- Y5Hg2Te2 (Cmce): Meep, on r2SCAN+rVV10 wire-grid extinction ratio at 193 nm 20.4 dB, wire-grid transmittance at 193 nm 28 %
- K4ZnBi2 (#20): Meep, on r2SCAN+rVV10 with the gap of HSE06 wire-grid extinction ratio at 193 nm 1.7 dB, wire-grid transmittance at 193 nm 15 %
- NaPd6PuO8 (#200): Meep, on r2SCAN wire-grid extinction ratio at 193 nm 25.7 dB, wire-grid transmittance at 193 nm 28 %
- Gd5S7 (#12): Meep, on r2SCAN+rVV10 wire-grid extinction ratio at 193 nm 30.0 dB, wire-grid transmittance at 193 nm 27 %